Calculated properties

MnZn₅O₆ (Cm)
functional: DFT-PBE
remark: not the ground state
avg. NN distance at the Mn site (4 neighbors): 2.038 Å

MnCdCu₄Si₂Se₈ (Pm)
functional: DFT-PBEsol
avg. NN distance at the Mn site (4 neighbors): 2.512 Å

MnBr₂ (manganese bromide) (C2/m)
functional: rev-vdW-DF2
avg. NN distance at the Mn site (4 neighbors): 2.673 Å